First-principles data

According to HISS, a (10-10) slab of Zr6VGa2 (about 13 Å thick (on the ordered crystal's own axes), with Sn for the outermost Ga) has a calculated band gap of 0.00 eV. At the hybrid DFT (HSE06) level, La4ZnAl2 (R-3m) shows a calculated band gap of 0.00 eV. At the BEEF-vdW level, the (110) surface of Co2C (Pnnm) (12.2 Å film) shows a calculated band gap of 0.00 eV. According to DFT-PBEsol, YNi2Ga (11-20) (P63/mmc) (10.2 Å film) has a calculated band gap of 0.00 eV.